First-principles data

Calculations on Hg2Li2RbCsTe4 (Cmm2, orthorhombic) with r²SCAN+D3(BJ)-ATM yield a mean electronic relative permittivity of 5.033 and a long-wavelength refractive index (mean over directions) of 2.243.
With PBEsol, we obtain for Cu2CaTe2 (P-3m1, trigonal) (remark: doubtful) a mean electronic relative permittivity of 11.38 and a long-wavelength refractive index (mean over directions) of 3.373.
Experiment gives Mg2GeO4 (spinel, Fd-3m) a refractive index of 1.768 (at 589 nm). Calculations on Mg2GeO4 (I-42d) with PBEsol yield a mean electronic relative permittivity of 3.078, a long-wavelength refractive index (mean over directions) of 1.754 and a birefringence (extraordinary less ordinary index) of -0.015.
With PBEsol, we obtain for ZrTi2Ni3Si3 (P3m1) (+3% biaxial strain in the (0001) plane, other dimensions held) (remark: doubtful) a mean electronic relative permittivity of 21.69 and a long-wavelength refractive index (mean over directions) of 4.657.